DFT results

Formula & Method & Spin contribution to the Mn magnetic moment [Bohr magnetons] & measured \\
\hline
cubic KMnF3 & PBE+U & 4.25 & ordered moment 5 μB (perovskite, for Mn) \\